Formula & Symmetry & Case & Theory & Remark & a$_{iso}$(²⁷Al) [MHz] & ²⁷Al anisotropic hyperfine constant b (A∥ = a + 2b) [MHz] \\
\hline
α-Al$_2$O$_3$ & R$\bar{3}$c, #167 & carbon-vacancy pair (C$_{Al}$–V$_{Al}$), charge 0, spin 1, about C1 symmetry, nucleus: Al with 6 O at 1.81 to 2.05 Å, 10.75 Å from the atom with the most spin & r²SCAN on HSE06 geometries & the ground state is unsure; the isotropic part lacks core polarization & -9.20 & 0.32 \\
wurtzite AlN & P63mc & Hf on Al's site, charge -1, spin 1, about Cs symmetry, nucleus: Al with 4 N at 1.81 to 1.90 Å, 3.24 Å from the atom with the most spin, mean of 2 alike & DD-PBE0 on HSE06 geometries & the ground state is unsure; the isotropic part lacks core polarization & 38.3 & 1.64 \\
ordered Hf$_{0.5}$Zr$_{0.5}$O$_2$ & Pc, #7 & aluminum-tungsten pair (Al$_{Hf}$–W$_{Hf}$), polar orthorhombic phase, Hf and Zr in alternate (001) planes, charge -2, spin 3/2, about C1 symmetry, nucleus: Al with 6 O at 1.87 to 2.12 Å, part of the defect, 3.71 Å from the atom with the most spin & HSE06 & the isotropic part lacks core polarization & 1.62 & 0.45 \\